First-principles data

CaCH2O3Cl (C2/m)
functional: MACE-MPA-0 (machine-learned potential)
formation energy: -1.84 eV per atom

In5GaPSbAs4 (Cm)
functional: SevenNet-l3i5 (machine-learned potential)
formation energy: -0.22 eV per atom